Calculations on an O atom (neighbours Zn at 1.95 Å (which has 4 O), Zn at 1.98 Å (3 O), In at 2.08 Å (5 O), Zn at 2.23 Å (5 O); 2.74 Å from the defect) at an O vacancy with one H 4.2 Å away (charge -1; as H on metal; the missing O was bonded to 2 In, 1 Ga and 1 Zn; the metals nearest to the vacant site are In at 1.6 Å, In at 2.0 Å, Zn at 2.2 Å, Ga at 3.3 Å and Ga at 3.4 Å) in amorphous InGaZnO4 with HSE06 ΔSCF on r2SCAN geometries (remark: not checked against measurements; a learned potential made the glass; metals trap two of the electrons, and in HSE06 such forms are almost never as stable as charge +1; without the cell's charged background, about 0.2 eV higher per unit of positive charge) yield a core-level O 1s binding-energy shift (relative to its element's mean in the defect-free film) of -0.37 eV.

Calculations on the reaction NiCp(NO)* → Ni(Cp)* + NO* on Ni-terminated δ-Ni2Si(100) (axes b < a < c) precovered with 22.9 Ni per nm² (slab cell with a surface area of 1.05 nm²) with harmonic transition-state theory on optB88-vdW//rev-vdW-DF2 (remark: the same calculation in rev-vdW-DF2 missed its lab check on clean surfaces' barriers; the barrier may be too high, as the path starts above the reactants' lowest state; the program warned about an electronic state; only an estimate, as no saddle converged; may be too fast, as any rise to the separated fragments isn't counted) yield a log10 of the forward rate constant in s⁻¹ (200 °C) of 9.3, a log10 of the forward rate constant in s⁻¹ (300 °C) of 10.0, a log10 of the forward rate constant in s⁻¹ (400 °C) of 10.5 and a log10 of the reaction probability per collision from the gas (300 °C) of 0.0.

With HSE06, we obtain for a P-for-Se substitution in zinc selenide (spin magnetic moments of 0 and 1 μB in charge states +1 and 0, respectively) (remark: from an extrapolated curve; such values missed their lab check) a relaxation energy (charge +1, from the geometry of charge 0) of 0.75 eV.

Calculations on a C atom (bonded to 3 H and N; C-N 1.45 Å; one of 7 alike) of intact adsorbed Zr(NMe2)4 on bare (-111) surface of monoclinic HfO2 (surface coverage 0.76 nm⁻²) with PBEsol ΔSCF on r2SCAN+rVV10 geometries (remark: its lab check passed, but had no case like this) yield a core-level C 1s binding energy (from the vacuum level of the adsorbate-free surface, calibrated to one measured line) of 290.60 eV.

With rev-vdW-DF2, we obtain for solid C9H20BN (SMILES [BH3-][N+]12CCCCC1CCCC2) (molecular crystal, space group Pnma, 4 formula units per primitive cell) a mean B-N bond length of 1.631 Å, a shortest intermolecular B-H contact of 2.50 Å, a shortest intermolecular H-H contact of 2.25 Å and a shortest intermolecular C-B contact of 3.55 Å.

With ωB97M-V//ωB97X-D3(BJ), we obtain for the gas-phase oxidative addition IrCp + HI → IrHCpI (remark: this method missed its lab check on activation energies; strong spin-orbit coupling is left out) an activation enthalpy at 298 K (from separated reactants, triplet path) of -102.4 kJ/mol.

Calculations on an O atom (bonded to 2 Ga and 1 Zn; 3.06 Å from the defect) at an O vacancy holding one H (charge +1; as H on metal; the missing O was bonded to 2 Ga and 1 Zn; nearest metals Ga at 1.8 Å, Zn at 2.1 Å, Ga at 2.8 Å, Zn at 2.9 Å and Ga at 3.2 Å) in Ga-Zn-O in the amorphous phase (Ga:Zn at. ratio 1:1) with HSE06 on r2SCAN geometries (remark: such values missed their lab check; a learned potential made the glass) yield a quadrupole coupling C_Q of ¹⁷O of 6.18 MHz.

With rev-vdW-DF2, we obtain for C2H5 on Al/Ru-terminated RuAl(110) (remark: this method missed its lab check) a formation energy (against CH4(g) and H2(g)) of 0.79 eV.

Calculations on gaseous MoCl3(NCMe) (name: (acetonitrile)trichloromolybdenum) with ωB97M-V//ωB97X-D3(BJ) (remark: not checked against measurements) yield an anion vertical detachment energy (the anion is rearranged) of 3.23 eV.

With DD-PBE0 on HSE06 geometries, we obtain for a Hf-for-Y substitution in cubic yttrium oxide (Ia-3, cubic) (charge 0, spin 1/2, on the Y site with 6 O at a mean 2.28 Å, about C1 symmetry, nucleus: Hf with 6 O at 2.06 to 2.14 Å, part of the defect, 3.5 Å from the atom with the most spin) (remark: hardly checked against measurements for such a metal; the isotropic part lacks core polarization) an isotropic ¹⁷⁷Hf hyperfine coupling a of 16.0 MHz and an axial ¹⁷⁷Hf hyperfine coupling b (A∥ = a + 2b) of 0.23 MHz.

Calculations on reacted XeF2 (split into Xe (with no bond to the surface) and 2 × F (on Ti)) on hydroxylated anatase TiO2(001) surface (4.7 terminal OH/nm²) (surface coverage 0.78 nm⁻²) with r2SCAN on r2SCAN+rVV10 geometries (remark: the real surface's full reconstruction is left out; other products may be lower) yield a shift of the vacuum level by the adsorbate (relative to the adsorbate-free surface) of 0.33 eV.

Calculations on one extra Ag atom in trinickel silicide (Pm-3m, cubic) (Ni-site kick-out, with the displaced Ni kept in the cell) with r2SCAN yield a Bader charge of Ag of -0.12 e, a magnetic moment of Ag of 0 μB, a relaxation volume of 25.6 Å³, a shortest Ag-Ni distance of 2.54 Å and a shortest Ag-Si distance of 2.62 Å.

With r2SCAN, we obtain for an In atom (bonded to 5 O; 3.42 Å from the defect) at interstitial H (charge +1; as a hydroxyl; nearest metals Ga at 2.4 Å, Zn at 2.7 Å, In at 2.7 Å, Ga at 2.8 Å and In at 3.2 Å) in a-In–Ga–Zn–O with cation ratio In:Ga:Zn = 3:2:1 (remark: such values missed their lab check, which had only other elements; a learned potential made the glass) a quadrupole coupling C_Q of ¹¹⁵In of -296 MHz and a field-gradient asymmetry η of 0.15.

Calculations on (Mg, Si) co-doped layered hexagonal GaN with 16.7% Mg and 16.7% Si on the cation sites, layers held flat (εxx = εyy = +2% referred to the wurtzite phase's (0001) plane, one SQS realization, Ga32Mg8Si8N48) with PBEsol (remark: not checked against measurements) yield an energy relative to the wurtzite film of 405.1 meV per formula unit.

Calculations on an O atom (bonded to 1 Zn at 1.98 Å and 2 In at 2.01 to 2.03 Å; 3.0 Å from the defect's centre; 1.0 Å into the amorphous InGaZnO4 from the interface) at an O vacancy (charge 0; 2.2 Å into the amorphous InGaZnO4 from the interface) in a stack of all-amorphous SiO2-on-InGaZnO4 stack with r2SCAN ΔSCF on HSE06 geometries (remark: atoms' shifts narrowly missed their lab check; one small model of the interface) yield a core-level O 1s binding-energy shift (relative to the same atom without the defect) of 0.04 eV.

With PBEsol on r2SCAN+rVV10 geometries, we obtain for a freestanding (01-12)-oriented α-Al2O3 (corundum structure, R-3c) film 8 cation layers thick (p(2×2), bare surfaces, 1 La_Al per 97 Å² cell in the top cation layer, hkl on a = 4.8, b = 4.8, c = 13.0 Å) (remark: the same calculation in r2SCAN+rVV10 missed its lab check) a segregation energy from the film's middle (negative if favorable) of -4.346 eV per La.